Within ωB97M-V//ωB97X-D3(BJ), the reactant complex of the gas-phase oxidative addition Cu(hfac) + HI → CuH(hfac)I (singlet; hfac: hexafluoroacetylacetonate) (remark: not checked against measurements) is found to have a ΔH(298 K) relative to separated reactants of -75.6 kJ mol⁻¹. the reactant-side complex in the gas-phase protolytic ligand exchange RuF5 + CH3CH(CH3)OH → Ru(CH3CH(CH3)O)F4 + HF (quartet spin state) was studied in PBE0-D3(BJ)//ωB97X-D3(BJ) (remark: not checked against measurements), where its ΔH(298 K) relative to separated reactants equals -166.1 kJ mol⁻¹. Within ωB97M-V//ωB97X-D3(BJ), an intermediate of the gas-phase protolysis Co(EtCp)2 + HI → Co(EtCp)I + EtCpH (doublet, whose only reacting bonds are the old Co-C and the new H-C; EtCpH: 1-ethylcyclopentadiene) (remark: not checked against measurements) is found to have a ΔH(298 K) relative to separated reactants of 43.4 kJ mol⁻¹. Within r2SCAN-D4//ωB97X-D3(BJ), the reactant complex of the gas-phase protolysis Ti(OH)2F2 + H2O → Ti(OH)3F + HF (singlet) (remark: not checked against measurements) is found to have a ΔH(298 K) relative to separated reactants of -43.4 kJ mol⁻¹. the reactant complex of the gas-phase oxidative addition Mo(EtCp)2 + Si2H6 → Mo(EtCp)2(SiH3)2 (triplet electronic state) was studied in ωB97M-V//ωB97X-D3(BJ) (remark: not checked against measurements), where its ΔH(298 K) relative to separated reactants equals -12.1 kJ mol⁻¹. Within PBE0-D3(BJ)//ωB97X-D3(BJ), the MoI3···SiCl3I product complex formed by gas-phase abstraction from MoI4 by SiCl3 (quartet spin state) (remark: not checked against measurements) is found to have a ΔH(298 K) relative to separated reactants of -104.5 kJ mol⁻¹. Within r2SCAN-D4//ωB97X-D3(BJ), the reactant complex of the gas-phase abstraction CuI + SiCl3 → Cu + SiCl3I (2S+1 = 2) (remark: not checked against measurements) is found to have a ΔH(298 K) relative to separated reactants of -151.1 kJ mol⁻¹. Within PW6B95-D3(BJ)//ωB97X-D3(BJ), the gas-phase RhHCl2···BH3 adduct formed prior to ligand exchange to RhH2Cl and BH2Cl (triplet electronic state) (remark: not checked against measurements) is found to have a ΔH(298 K) relative to separated reactants of -86.0 kJ mol⁻¹. the MoOCl4···GeH2 reactant complex on the gas-phase insertion pathway to MoO(GeH2Cl)Cl3 (calculated as a singlet) was studied in PBE0-D3(BJ)//ωB97X-D3(BJ) (remark: not checked against measurements), where its ΔH(298 K) relative to separated reactants equals -92.2 kJ mol⁻¹. an intermediate in the gas-phase ligand metathesis HfI4 + Ga(CH3)3 → Hf(CH3)I3 + Ga(CH3)2I (spin singlet, new bonds made and old ones not yet broken, off-path) was studied in PBE0-D3(BJ)//ωB97X-D3(BJ) (remark: not checked against measurements), where its ΔH(298 K) relative to separated reactants equals -43.3 kJ mol⁻¹. Within PBE0-D3(BJ)//ωB97X-D3(BJ), an intermediate of the gas-phase silylation Ti(N(CH3)2)4 + SiH2Cl2 → Ti(N(CH3)2)3(SiHCl2) + HN(CH3)2 (singlet, whose only reacting bonds are the old Ti-N and the new H-N) (remark: not checked against measurements) is found to have a ΔH(298 K) relative to separated reactants of 51.4 kJ mol⁻¹. Within PW6B95-D3(BJ)//ωB97X-D3(BJ), the product complex of the gas-phase protolysis RhCl3 + HBr → RhBrCl2 + HCl (singlet) (remark: not checked against measurements; a ground state's spin is unsure) is found to have a ΔH(298 K) relative to separated reactants of -72.3 kJ mol⁻¹. Within PBE0-D3(BJ)//ωB97X-D3(BJ), the reactant-side complex in the gas-phase protolytic ligand exchange PtCl2(CO)2 + CH3C(O)OH → Pt(CH3C(O)O)Cl(CO)2 + HCl (calculated as a singlet) (remark: not checked against measurements) is found to have a ΔH(298 K) relative to separated reactants of -36.9 kJ mol⁻¹. the post-reactive complex for W(CH3)Cl4 + Al(CH3)3 → W(CH3)2Cl3 + Al(CH3)2Cl (ligand exchange, gas phase) (2S+1 = 2) was studied in PW6B95-D3(BJ)//ωB97X-D3(BJ) (remark: not checked against measurements; strong spin-orbit coupling is left out), where its ΔH(298 K) relative to separated reactants equals -135.2 kJ mol⁻¹. the reactant complex of the gas-phase abstraction Cu(iPr-amd) + NH2 → Cu(CH3CH(CH3)NC(CH3)NC(CH3)CH3) + NH3 (doublet; iPr-amd: N,N'-diisopropylacetamidinate) was studied in ωB97M-V//ωB97X-D3(BJ) (remark: not checked against measurements), where its ΔH(298 K) relative to separated reactants equals -185.4 kJ mol⁻¹. Within PW6B95-D3(BJ)//ωB97X-D3(BJ), the product complex of the gas-phase ligand exchange NbHCl4 + AlH3 → NbH2Cl3 + AlH2Cl (singlet) (remark: not checked against measurements) is found to have a ΔH(298 K) relative to separated reactants of -164.1 kJ mol⁻¹.